DFT results

RaAl2Cl8 [P2/c]
functional: r²SCAN+rVV10
⟨q_Bader⟩(Ra): 1.68 e
⟨q_Bader⟩(Al): 2.46 e
⟨q_Bader⟩(Cl): -0.83 e

Ba4 Se1 Te3 [Pmmm]
functional: r²SCAN+rVV10
⟨q_Bader⟩(Ba): 1.42 e
⟨q_Bader⟩(Te): -1.41 e
⟨q_Bader⟩(Se): -1.46 e

Cm2Ti2O5S2 [I4/mmm]
functional: r²SCAN
mean net Bader charge per curium atom: 1.97 e
⟨q_Bader⟩(Ti): 2.32 e
⟨q_Bader⟩(O): -1.22 e
⟨q_Bader⟩(S): -1.23 e

ZrMn6Ge6 [P6/mmm]
functional: r²SCAN
⟨q_Bader⟩(Zr): 1.56 e
⟨q_Bader⟩(Mn): 0.26 e
⟨q_Bader⟩(Ge): -0.52 e